DFT results

Task: estimate the r2SCAN with HSE06 band edges result for the PdCu/InGaP2(110) interface (remark: this method failed its lab check).
Answer: electron barrier 0.98 eV and hole barrier 0.76 eV

Task: estimate the r2SCAN+rVV10 with HSE06 band edges result for Fm-3m Cu(100) on Pm-3m CsPbF3(100) (remark: this method failed a lab check: a barrier's change between two metals on one substrate).
Answer: electron barrier 1.64 eV

Task: estimate the r2SCAN+rVV10 with HSE06 band edges result for P-6m2 MoC(10-10) on R-3m Ge4As2Te7(0001) (remark: this method failed a lab check: a barrier's change between two metals on one substrate).
Answer: electron barrier 0.15 eV

Q: What does r2SCAN+rVV10 with HSE06 band edges give for Fd-3m NdPt2(111) on P-3m1 La2O2S(0001) (remark: this method failed a lab check: a barrier's change between two metals on one substrate; 4f levels left out)?
A: The electron barrier is 0.91 eV and the hole barrier is 3.17 eV.